## hexagonal WS2 (tungsten(IV) sulfide) (space group P63/mmc), (0001) in-plane biaxial strain of +2%, no out-of-plane cell relaxation
rSCAN results
computed minimum direct band gap: 1.663 eV
lab value: unstrained WS2 (P63/mmc): smallest direct gap = 2.0 eV (300 K, A exciton transition energy, exciton binding not added)

## orthorhombic ordered In0.2Ga0.8P (space group Imm2), uniaxial strain ε = +3% along [100]
PBE results
computed minimum direct band gap: 1.065 eV